Crystal & Space group & Theory & net magnetization [μB/atom] \\
\hline
Ag4P3 & No. 191 & r2SCAN+rVV10 & 0.00 \\
AuCu2Ge & No. 31 & DFT-r2SCAN & 0.00 \\